rVV10 run on W2SnSe4STe [Cm] (remark: doubtful: the cell and its end members may not have kept one structure) finished: energy of mixing from W2SnS5Te and W2SnSe5Te in the Cm structure = -8.345 meV/atom